{"compound": "Y-Ir-Al compound YIrAl₁₁", "space_group": "C2/m", "method": "r2SCAN meta-GGA", "absorptive part of the interband relative permittivity at 3 eV": 17, "absorptive part of the interband relative permittivity at 5 eV": 6.1}
{"compound": "HfNbCAs", "space_group": "P6̄m2", "method": "r2SCAN meta-GGA", "absorptive part of the interband relative permittivity at 3 eV": 15, "absorptive part of the interband relative permittivity at 5 eV": 10}
{"compound": "Zr6AgIn", "space_group": "Pm-3", "method": "r2SCAN meta-GGA", "absorptive part of the interband relative permittivity at 0.5 eV": 80, "absorptive part of the interband relative permittivity at 0.75 eV": 82, "absorptive part of the interband relative permittivity at 1 eV": 57, "absorptive part of the interband relative permittivity at 1.25 eV": 49, "absorptive part of the interband relative permittivity at 1.5 eV": 39, "absorptive part of the interband relative permittivity at 2 eV": 20}
{"compound": "Sc-Ti-Ga compound ScTi₃Ga₃", "space_group": "P6₃/m", "method": "r2SCAN meta-GGA", "absorptive part of the interband relative permittivity at 0.5 eV": 56, "absorptive part of the interband relative permittivity at 0.75 eV": 43, "absorptive part of the interband relative permittivity at 1 eV": 36, "absorptive part of the interband relative permittivity at 1.25 eV": 30, "absorptive part of the interband relative permittivity at 1.5 eV": 28, "absorptive part of the interband relative permittivity at 2 eV": 23}
{"compound": "hafnium gallium tin nitride (Hf₄GaSnN₂)", "space_group": "P6̄m2", "method": "r2SCAN meta-GGA", "absorptive part of the interband relative permittivity at 0.5 eV": 50, "absorptive part of the interband relative permittivity at 0.75 eV": 33, "absorptive part of the interband relative permittivity at 1 eV": 32, "absorptive part of the interband relative permittivity at 1.25 eV": 26, "absorptive part of the interband relative permittivity at 1.5 eV": 20, "absorptive part of the interband relative permittivity at 2 eV": 19}
{"compound": "Zr-Mn-Rh compound Zr₂MnRh", "space_group": "Fm3̄m", "method": "r2SCAN meta-GGA", "absorptive part of the interband relative permittivity at 0.5 eV": 63, "absorptive part of the interband relative permittivity at 0.75 eV": 37, "absorptive part of the interband relative permittivity at 1 eV": 31, "absorptive part of the interband relative permittivity at 1.25 eV": 29, "absorptive part of the interband relative permittivity at 1.5 eV": 26, "absorptive part of the interband relative permittivity at 2 eV": 15}
{"compound": "strontium nickel rhodium arsenide (SrNiRhAs₂)", "space_group": "I4̄m2", "method": "r2SCAN meta-GGA", "absorptive part of the interband relative permittivity at 3 eV": 8.1, "absorptive part of the interband relative permittivity at 5 eV": 6.6}
{"compound": "ordered La₂Sn₀.₅Si₀.₅Te", "space_group": "P2/m", "method": "r²SCAN+rVV10", "absorptive part of the interband relative permittivity at 3 eV": 9.1, "absorptive part of the interband relative permittivity at 5 eV": 8.2}
{"compound": "Zr-Ni compound Zr₄Ni", "space_group": "P1̄", "method": "r2SCAN meta-GGA", "absorptive part of the interband relative permittivity at 0.5 eV": 101, "absorptive part of the interband relative permittivity at 0.75 eV": 71, "absorptive part of the interband relative permittivity at 1 eV": 53, "absorptive part of the interband relative permittivity at 1.25 eV": 41, "absorptive part of the interband relative permittivity at 1.5 eV": 34, "absorptive part of the interband relative permittivity at 2 eV": 24}
{"compound": "NbCo7", "space_group": "Fm-3m", "method": "r2SCAN meta-GGA", "absorptive part of the interband relative permittivity at 3 eV": 20, "absorptive part of the interband relative permittivity at 5 eV": 6.4}
{"compound": "Au5Zn2In", "space_group": "Cmmm", "method": "r2SCAN meta-GGA", "absorptive part of the interband relative permittivity at 3 eV": 7.9, "absorptive part of the interband relative permittivity at 5 eV": 4.0}
{"compound": "Ca-Ni-Pt compound Ca₂NiPt₂", "space_group": "Immm", "method": "r2SCAN meta-GGA", "absorptive part of the interband relative permittivity at 0.5 eV": 79, "absorptive part of the interband relative permittivity at 0.75 eV": 35, "absorptive part of the interband relative permittivity at 1 eV": 23, "absorptive part of the interband relative permittivity at 1.25 eV": 16, "absorptive part of the interband relative permittivity at 1.5 eV": 14, "absorptive part of the interband relative permittivity at 2 eV": 14}
{"compound": "Y-Pt-In compound YPt₆In", "space_group": "P4/mmm", "method": "r2SCAN meta-GGA", "absorptive part of the interband relative permittivity at 3 eV": 13, "absorptive part of the interband relative permittivity at 5 eV": 8.1}
{"compound": "lanthanum aluminum germanide (La₂Al₃Ge)", "space_group": "P6̄m2", "method": "r2SCAN meta-GGA", "absorptive part of the interband relative permittivity at 0.5 eV": 3.5, "absorptive part of the interband relative permittivity at 0.75 eV": 7.9, "absorptive part of the interband relative permittivity at 1 eV": 24, "absorptive part of the interband relative permittivity at 1.25 eV": 26, "absorptive part of the interband relative permittivity at 1.5 eV": 27, "absorptive part of the interband relative permittivity at 2 eV": 19}
{"compound": "platinum silicide (Pt₂Si₃)", "space_group": "Pnma", "method": "r2SCAN meta-GGA", "absorptive part of the interband relative permittivity at 3 eV": 13, "absorptive part of the interband relative permittivity at 5 eV": 13}
{"compound": "MgZnGa", "space_group": "C2/m", "method": "r2SCAN meta-GGA", "absorptive part of the interband relative permittivity at 0.5 eV": 29, "absorptive part of the interband relative permittivity at 0.75 eV": 34, "absorptive part of the interband relative permittivity at 1 eV": 43, "absorptive part of the interband relative permittivity at 1.25 eV": 36, "absorptive part of the interband relative permittivity at 1.5 eV": 40, "absorptive part of the interband relative permittivity at 2 eV": 40}
{"compound": "Ca-Ni-Sn compound Ca₂NiSn₈", "space_group": "P4/mmm", "method": "r2SCAN meta-GGA", "absorptive part of the interband relative permittivity at 3 eV": 11, "absorptive part of the interband relative permittivity at 5 eV": 4.9}
{"compound": "Ba-In compound BaIn₆", "space_group": "P4/nbm", "method": "r2SCAN meta-GGA", "absorptive part of the interband relative permittivity at 3 eV": 14, "absorptive part of the interband relative permittivity at 5 eV": 3.2}
{"compound": "Ca-Y-Cu compound Ca₂YCu₂", "space_group": "P4/mbm", "method": "r2SCAN meta-GGA", "absorptive part of the interband relative permittivity at 3 eV": 5.8, "absorptive part of the interband relative permittivity at 5 eV": 3.5}
{"compound": "Sc-Hf-Fe-Ru compound ScHfFeRu", "space_group": "F4̄3m", "method": "r2SCAN meta-GGA", "absorptive part of the interband relative permittivity at 3 eV": 20, "absorptive part of the interband relative permittivity at 5 eV": 12}
{"compound": "Y2Cu2SnGe", "space_group": "P3m1", "method": "r2SCAN meta-GGA", "absorptive part of the interband relative permittivity at 0.5 eV": 1.7, "absorptive part of the interband relative permittivity at 0.75 eV": 11, "absorptive part of the interband relative permittivity at 1 eV": 15, "absorptive part of the interband relative permittivity at 1.25 eV": 14, "absorptive part of the interband relative permittivity at 1.5 eV": 18, "absorptive part of the interband relative permittivity at 2 eV": 41}
{"compound": "Cs3PtP2", "space_group": "C2/c", "method": "r²SCAN+rVV10", "absorptive part of the interband relative permittivity at 3 eV": 3.4, "absorptive part of the interband relative permittivity at 5 eV": 3.7}
{"compound": "strontium zinc aluminum germanide (Sr₂Zn₄AlGe₃)", "space_group": "P4̄m2", "method": "r2SCAN meta-GGA", "absorptive part of the interband relative permittivity at 0.5 eV": 22, "absorptive part of the interband relative permittivity at 0.75 eV": 18, "absorptive part of the interband relative permittivity at 1 eV": 18, "absorptive part of the interband relative permittivity at 1.25 eV": 12, "absorptive part of the interband relative permittivity at 1.5 eV": 11, "absorptive part of the interband relative permittivity at 2 eV": 21}
{"compound": "La-Y-Cu-Zn compound LaYCuZn", "space_group": "P4mm", "method": "r2SCAN meta-GGA", "absorptive part of the interband relative permittivity at 3 eV": 9.1, "absorptive part of the interband relative permittivity at 5 eV": 7.7}